First-principles data

- W at the Σ19 (116)[1-10] symmetric tilt grain boundary in bcc Mo, one solute atom per 0.61 nm²: GGA-PBEsol (remark: only its sign in r2SCAN was checked against measurements) Rice-Wang change in the work of separation per solute atom (negative if embrittling) (solute at its most stable site on either fracture surface) 0.00 eV